Simulation summary

With RPBE at r2SCAN's lattice, we obtain for Si on Ga's site next to Zn on Ga's site in zinc-blende GaP (F-43m) (charge 0, Cs symmetry) a mean Si–P distance over 4 neighbors of the defect Si atom in a 64-site cell with one k-point of 2.280 angstrom.